HSE06 predicts that orthorhombic ZnBe4O5 [Cmc21] has a calculated least direct gap of 6.70 eV.

HSE06 gives trigonal AgZn2RhO4 [P-3m1] a calculated least direct gap of 2.19 eV, a calculated band gap with spin-orbit coupling of 2.12 eV, a density of 6.81 g/cm³ and an energy above competing phases of 21 meV/atom.